Simulation summary

formula & space group & functional & result \\
\hline
Al3CoLu2 & P63/mmc & DFT (r2SCAN) & states at the Fermi level per eV per atom of its element (Lu 5d) 0.58; states at the Fermi level per eV per atom of its element (Lu 4f) 0.002; states at the Fermi level per eV per atom of its element (Co 3d) 0.55; states at the Fermi level per eV per atom of its element (Al 3p) 0.16 \\
Rh5Ir2Pt5 & C2/m & DFT (r2SCAN) & states at the Fermi level per eV per atom of its element (Rh 4d) 1.70; states at the Fermi level per eV per atom of its element (Ir 5d) 1.48; states at the Fermi level per eV per atom of its element (Pt 5d) 1.08 \\
AlCHf2 & R-3m & DFT (r2SCAN) & states at the Fermi level per eV per atom of its element (Hf 5d) 0.34; states at the Fermi level per eV per atom of its element (Al 3p) 0.19; states at the Fermi level per eV per atom of its element (C 2p) 0.052 \\
ErZn12 & I4/mmm & DFT (r2SCAN) & states at the Fermi level per eV per atom of its element (Er 5d) 0.51; states at the Fermi level per eV per atom of its element (Zn 3d) 0.005 \\
Ge4IrSr2Zn3 & P-4m2 & DFT (r2SCAN) & states at the Fermi level per eV per atom of its element (Sr 4d) 0.38; states at the Fermi level per eV per atom of its element (Ir 5d) 1.06; states at the Fermi level per eV per atom of its element (Zn 3d) 0.017; states at the Fermi level per eV per atom of its element (Ge 4s) 0.066; states at the Fermi level per eV per atom of its element (Ge 4p) 0.42 \\
Ba2Ca2Mg & I4/mmm & DFT (r2SCAN) & states at the Fermi level per eV per atom of its element (Ba 5d) 1.02; states at the Fermi level per eV per atom of its element (Ca 3d) 0.53 \\
LiNdGe2 & Pnma & DFT (r2SCAN) & states at the Fermi level per eV per atom of its element (Nd 5d) 0.63; states at the Fermi level per eV per atom of its element (Ge 4s) 0.019; states at the Fermi level per eV per atom of its element (Ge 4p) 0.19 \\
cubic perovskite monostrontium ruthenate & - & DFT (r2SCAN) & states at the Fermi level per eV per atom of its element (Sr 4d) 0.022; states at the Fermi level per eV per atom of its element (Ru 4d) 0.79; states at the Fermi level per eV per atom of its element (O 2p) 0.10 \\
Cu2Ni15Sc2 & R-3m & DFT (r2SCAN) & states at the Fermi level per eV per atom of its element (Sc 3d) 0.30; states at the Fermi level per eV per atom of its element (Ni 3d) 1.10; states at the Fermi level per eV per atom of its element (Cu 3d) 0.18 \\
Ba2GeIn3 & Cm & DFT (r2SCAN) & states at the Fermi level per eV per atom of its element (Ba 5d) 0.39; states at the Fermi level per eV per atom of its element (In 5s) 0.030; states at the Fermi level per eV per atom of its element (In 5p) 0.31; states at the Fermi level per eV per atom of its element (Ge 4s) 0.035; states at the Fermi level per eV per atom of its element (Ge 4p) 0.39 \\
Ba6InSn2 & Immm & DFT (r2SCAN) & states at the Fermi level per eV per atom of its element (Ba 5d) 0.35; states at the Fermi level per eV per atom of its element (In 5s) 0.015; states at the Fermi level per eV per atom of its element (In 5p) 1.36; states at the Fermi level per eV per atom of its element (Sn 5s) 0.010; states at the Fermi level per eV per atom of its element (Sn 5p) 0.47 \\
Ta2VB4 & Immm & DFT (r2SCAN) & states at the Fermi level per eV per atom of its element (Ta 5d) 0.44; states at the Fermi level per eV per atom of its element (V 3d) 1.22; states at the Fermi level per eV per atom of its element (B 2p) 0.062 \\
Au2CuSr8 & C2/m & DFT (r2SCAN) & states at the Fermi level per eV per atom of its element (Sr 4d) 0.80; states at the Fermi level per eV per atom of its element (Cu 3d) 0.029; states at the Fermi level per eV per atom of its element (Au 5d) 0.035 \\
Ru4Zn3 & I4/mmm & DFT (r2SCAN) & states at the Fermi level per eV per atom of its element (Ru 4d) 0.87; states at the Fermi level per eV per atom of its element (Zn 3d) 0.008 \\
Al3GeMg2 & R-3m & DFT (r2SCAN) & states at the Fermi level per eV per atom of its element (Al 3p) 0.29; states at the Fermi level per eV per atom of its element (Ge 4s) 0.089; states at the Fermi level per eV per atom of its element (Ge 4p) 0.36 \\
AsNiRu & P21/m & DFT (r2SCAN) & states at the Fermi level per eV per atom of its element (Ni 3d) 0.41; states at the Fermi level per eV per atom of its element (Ru 4d) 1.00; states at the Fermi level per eV per atom of its element (As 4s) 0.028; states at the Fermi level per eV per atom of its element (As 4p) 0.11 \\